Simulation summary

| Compound | Symmetry | System | Method | Remark | me* [m0] |
|---|---|---|---|---|---|
| rhombohedral ordered CdSn0.5Ge0.5O3 | R3, #146 | +1% isotropic strain within the (0001) plane | PBE+D3+SOC | - | 0.13 |
| monoclinic SnWO5 | Pm, #6 | - | r2SCAN | doubtful | 0.67 |
| monoclinic ordered In0.5Al0.5N | Cm, #8 | +3.6% axial strain in the [010] direction | LAK | - | 0.21 |
| monoclinic ordered Cd0.5Zn0.5ClBr | Cm, #8 | - | PBE+D3(BJ) | - | 0.31 |